According to ωB97X-V, the transition state of the gas-phase ligand exchange W(CH3)6 + BH3 → WH(CH3)5 + BH2CH3 (singlet path) has an absolute frequency of the imaginary mode of 131 cm-1 and a sum of Hirshfeld charges on the atoms of the first reactant of 0.09 e.

At the ωB97X-D3(BJ) level, the transition state of the gas-phase oxidative addition Ir(hfac)(CO)2 + SiH4 → IrH(SiH3)(hfac)(CO)2 (singlet path; hfac: hexafluoroacetylacetonate) shows an absolute frequency of the imaginary mode of 165 cm-1 and a sum of Hirshfeld charges on the atoms of the first reactant of -0.02 e.

According to ωB97X-V, the TS for the homogeneous vapor-phase exchange of ligands that converts MoCl4 and Al(C2H5)3 into Mo(C2H5)Cl3 and Al(C2H5)2Cl (elementary step 2/2, S = 1 spin surface) has an absolute frequency of the imaginary mode of 47 cm-1, a molybdenum–aluminum interatomic distance for the additional bond joining the reactants of 2.87 Å, a Mo-Al Mayer bond order (extra bond between the reactants) of 0.14, a sum of Hirshfeld charges on the atoms of the first reactant of -0.12 e and a sum of atomic spin populations over the first reactant of 1.96.

According to B3LYP-D4/C-PCM, the first transition state in the aqueous cleavage of the In-O bond of In(OH)2(H2O)-OZn(OH)(H2O)2 (a cluster model of an oxide of In, Ga, Zn or Sn, such as IGZO or ITO) by H2O2 (keeping its O-O bond) (3 further explicit waters, etchant at 1 mol/L, a path on which the metal first binds the new group; at this point: In-O forms) has an imaginary-mode frequency νi (magnitude) of 76 cm-1 and an angle between the forming bond and the leaving-group bond of 80 °.

According to B3LYP-D4/C-PCM, the first activated complex formed as H2SO4 splits the molybdenum–oxygen bond of MoO2(OH)-OMoO2OH (a cluster mimicking MoO3) in aqueous solution (3 further explicit waters, etchant at 1 mol/L, its parts already together, a path on which the metal first binds the new group; at this point: Mo-O forms) has an imaginary-mode frequency νi (magnitude) of 52 cm-1.

At the ωB97X-D3(BJ) level, the transition state of the gas-phase oxidative addition CuCp + SiH2Cl2 → CuH(SiHCl2)Cp (via the spin-triplet route) shows an absolute frequency of the imaginary mode of 106 cm-1, a sum of Hirshfeld charges on the atoms of the first reactant of 0.39 e and a sum of atomic spin populations over the first reactant of 1.34.

According to ωB97X-D3(BJ), the transition state of the gas-phase ligand exchange BBr3 + SiH(CH3)3 → BHBr2 + SiBr(CH3)3 (singlet path) has an absolute frequency of the imaginary mode of 155 cm-1 and a sum of Hirshfeld charges on the atoms of the first reactant of -0.27 e.

According to ωB97X-D3(BJ), the gas-phase TS for protolytic formation of WO(OH)2F2 from WO(OH)F3 and H2O with release of HF (reaction path with spin multiplicity 1) has an absolute frequency of the imaginary mode of 566 cm-1 and a sum of Hirshfeld charges on the atoms of the first reactant of -0.09 e.

At the ωB97X-D3(BJ) level, the TS for the homogeneous vapor-phase exchange of ligands that converts NbH2Cl3 and SiH4 into NbH3Cl2 and SiH3Cl (reaction path with spin multiplicity 1) shows an absolute frequency of the imaginary mode of 247 cm-1, a niobium–silicon interatomic distance for the additional bond joining the reactants of 3.15 Å, a Nb-Si Mayer bond order (extra bond between the reactants) of 0.27 and a sum of Hirshfeld charges on the atoms of the first reactant of 0.02 e.

At the ωB97X-D3(BJ) level, the transition state of the gas-phase ligand exchange SiH2(OCH3)2 + AlH3 → SiH3OCH3 + AlH2(CH3O) (singlet path) shows an absolute frequency of the imaginary mode of 59 cm-1, a silicon–aluminum interatomic distance for the additional bond joining the reactants of 2.75 Å, a Si-Al Mayer bond order (extra bond between the reactants) of 0.19 and a sum of Hirshfeld charges on the atoms of the first reactant of -0.01 e.

At the ωB97X-D3(BJ) level, the transition state of the gas-phase ligand exchange Ti(N(CH3)2)2Cl2 + Si2H6 → TiH(N(CH3)2)Cl2 + CH3N(CH3)SiH2SiH3 (reaction path with spin multiplicity 1) shows an absolute frequency of the imaginary mode of 100 cm-1, a titanium–silicon interatomic distance for the additional bond joining the reactants of 2.83 Å, a Ti-Si Mayer bond order (extra bond between the reactants) of 0.20 and a sum of Hirshfeld charges on the atoms of the first reactant of 0.12 e.

At the ωB97X-D3(BJ) level, the gas-phase TS for protolytic formation of Pt(CH3CH2O)(CH3)(CO)2 from Pt(CH3)2(CO)2 and CH3CH2OH with release of CH4 (reaction path with spin multiplicity 1) shows an absolute frequency of the imaginary mode of 1445 cm-1 and a sum of Hirshfeld charges on the atoms of the first reactant of 0.20 e.

According to ωB97X-D3(BJ), the transition state of the gas-phase reaction Mo(MeCp)(CO)(NO) + SiF(OH)(OSiH3)2 → MoH(OSiF(OSiH3)2)(MeCp)(CO)(NO) (singlet path; second reactant: a molecular model of a silanol beside a fluoride; surface modeled: silica) has an absolute frequency of the imaginary mode of 1340 cm-1, a carbon–hydrogen interatomic distance for the additional bond joining the reactants of 1.75 Å, a C-H Mayer bond order (extra bond between the reactants) of 0.20 and a sum of Hirshfeld charges on the atoms of the first reactant of 0.23 e.

At the ωB97X-D3(BJ) level, the gas-phase TS for protolytic formation of Nb(PH2)F4 from NbF5 and PH3 with release of HF (reaction path with spin multiplicity 1) shows an absolute frequency of the imaginary mode of 861 cm-1 and a sum of Hirshfeld charges on the atoms of the first reactant of -0.13 e.

At the ωB97X-V level, the transition state of the gas-phase protolysis RuF5 + H2O2 → Ru(OOH)F4 + HF (quartet path) shows an absolute frequency of the imaginary mode of 173 cm-1, a sum of Hirshfeld charges on the atoms of the first reactant of -0.25 e and a sum of atomic spin populations over the first reactant of 2.01.

According to ωB97X-D3(BJ), the transition state of the gas-phase protolysis ScCp2Cl + HI → ScCpClI + CpH (singlet path) has an absolute frequency of the imaginary mode of 732 cm-1 and a sum of Hirshfeld charges on the atoms of the first reactant of -0.04 e.

At the ωB97X-D3(BJ) level, the gas-phase abstraction TS connecting the reactants SiH2I2 + CF3 to the products SiHI2 + CHF3 (reaction path with spin multiplicity 2) shows an absolute frequency of the imaginary mode of 839 cm-1, a sum of Hirshfeld charges on the atoms of the first reactant of 0.01 e and a sum of atomic spin populations over the first reactant of 0.33.

At the ωB97X-D3(BJ) level, the TS for the homogeneous vapor-phase exchange of ligands that converts GeCl4 and In(CH3)3 into GeCl3CH3 and In(CH3)2Cl (reaction path with spin multiplicity 1) shows an absolute frequency of the imaginary mode of 189 cm-1 and a sum of Hirshfeld charges on the atoms of the first reactant of -0.03 e.

At the ωB97X-D3(BJ) level, the transition state of the gas-phase ligand exchange WH3(O)Cl + SiH4 → WH4(O) + SiH3Cl (singlet path) shows an absolute frequency of the imaginary mode of 300 cm-1, a tungsten–silicon interatomic distance for the additional bond joining the reactants of 3.03 Å, a W-Si Mayer bond order (extra bond between the reactants) of 0.21 and a sum of Hirshfeld charges on the atoms of the first reactant of -0.05 e.

According to ωB97X-D3(BJ), the gas-phase TS for protolytic formation of InI3 from In(CH3)I2 and HI with release of CH4 (reaction path with spin multiplicity 1) has an absolute frequency of the imaginary mode of 1128 cm-1 and a sum of Hirshfeld charges on the atoms of the first reactant of -0.03 e.